Simulation summary

rhombohedral Ta2V3Rh (R-3m) | SevenNet-0 (machine-learned potential) | bulk elastic modulus 217 GPa
HfPtAu7 (Imm2) | SevenNet-0 (machine-learned potential) | bulk elastic modulus 138 GPa
tetragonal MnPt2PdCo2 (P4mm) | SevenNet-l3i5 (machine-learned potential) | bulk elastic modulus 216 GPa
monoclinic Ni3Cu2Al (C2/m) | EAM (force field) (remark: doubtful: the cell is unstable against strain in DFT) | bulk elastic modulus 102 GPa
orthorhombic ordered CsMgZn3As1.5P1.5 (Fmm2), Fmm2 ordered phase, 57% dissimilar pairs | PET-OMat-S (machine-learned potential) | bulk elastic modulus 31 GPa
orthorhombic Cu2CrSiSe4 (Pmn2_1) | MACE-MPA-0 (machine-learned potential) | bulk elastic modulus 60 GPa
tetragonal Fe2PtAl3 (P4/mmm) | PET-OMat-S (machine-learned potential) | bulk elastic modulus 175 GPa
rhombohedral Mg2Zn5Se2Te5 (R3m) | PET-OMat-S (machine-learned potential) | bulk elastic modulus 42 GPa
BaNiPb3 (I4mm) | hybrid DFT (HSE06) | bulk elastic modulus 51 GPa
monoclinic La4SnSbTe2 (P2/m) | MACE-MPA-0 (machine-learned potential) | bulk elastic modulus 47 GPa
orthorhombic ordered Hg0.75Zn0.25S (Amm2) | MACE-MPA-0 (machine-learned potential) | bulk elastic modulus 52 GPa
tetragonal In2AlAs3 (I4/mmm) | PET-MAD-S 1.6 (machine-learned potential) | bulk elastic modulus 70 GPa
cubic Cr (chromium metal) (Im-3m) | DFT-PBEsol | bulk elastic modulus 285 GPa [experiment: bulk modulus = 160.2 GPa]
cubic SrAg5 (F-43m) | HISS | bulk elastic modulus 59 GPa
tetragonal IrCo4Al5 (P4/mmm) | DFT-PBEsol | bulk elastic modulus 204 GPa
rhombohedral Sc3Ti5P8 (R-3m) | PET-OMat-S (machine-learned potential) | bulk elastic modulus 117 GPa
cubic Fe2CoGe (F-43m) | DFT-PBEsol | bulk elastic modulus 226 GPa
tetragonal Mg4CoCu3 (P4/mmm) | DFT-PBEsol | bulk elastic modulus 80 GPa
orthorhombic V2MoSn (Ama2) | SevenNet-0 (machine-learned potential) | bulk elastic modulus 179 GPa
9R-zinc(II) sulfide (R3m) | PET-OMat-S (machine-learned potential) | bulk elastic modulus 72 GPa [experiment: ZnS (zincblende, F-43m): bulk modulus = 76.37 GPa]
monoclinic ordered NbReS3.5Te0.5 (Pm) | r2SCAN+D3(BJ) | bulk elastic modulus 54 GPa
orthorhombic ordered Ga0.2In0.6Al0.2N (Imm2) | hybrid DFT (HSE06) | bulk elastic modulus 165 GPa
hexagonal Hf2AlO (P6_3/mmc) | hybrid DFT (HSE06) | bulk elastic modulus 161 GPa
monoclinic Ti2CdI4 (C2/m) | SOGGA | bulk elastic modulus 16 GPa
tetragonal Co5Mo3 (P4/mmm) | SevenNet-l3i5 (machine-learned potential) (remark: not the ground state; doubtful: it relaxed to a cell whose proportions differ from the given one's by over 8%) | bulk elastic modulus 258 GPa
monoclinic In8Al2N8BiSb (Pm) | PET-MAD-S 1.6 (machine-learned potential) | bulk elastic modulus 102 GPa
monoclinic Ta4TiV3Fe4 (P2/m) | DFT (r2SCAN) | bulk elastic modulus 234 GPa
tetragonal Mg3Lu4Ga (P4/mmm) | PET-OMAD-S (machine-learned potential) | bulk elastic modulus 52 GPa
Ba2PbS3 (P-3m1) | DFT-PBEsol | bulk elastic modulus 51 GPa
cubic NbCo4Pt (F-43m) | DFT (r2SCAN) (remark: doubtful) | bulk elastic modulus 224 GPa
hexagonal CoPdS2 (P-6m2) | DFT (r2SCAN) | bulk elastic modulus 121 GPa
tetragonal HfZr4Ag (P4/mmm) | DFT (r2SCAN) | bulk elastic modulus 98 GPa